Simulation summary

r²SCAN gives a neutral yttrium-on-gold antisite (next to 4 Al, 5 Au and 1 Y) in YAu8Al4 (space group P-1) (26-atom cell, chemical potentials of the pure elements) a defect formation energy of -1.60 eV.